- Ru(0001) slab with an ordered (2×2) overlayer of O adatoms in threefold hcp positions (¼ monolayer), surface Ru atom (bonded to 9 Ru, and to N of the adsorbate; 1.2 Å below the adsorbate-free surface's top heavy atom) beside intact adsorbed benzotriazole, coverage 0.99 per nm²: r²SCAN on r²SCAN+rVV10 geometries Ru Bader charge (ground state) 0.16 e, atoms-in-molecules (AIM) charge on Ru with the core vacancy present and its charge counted -0.15 e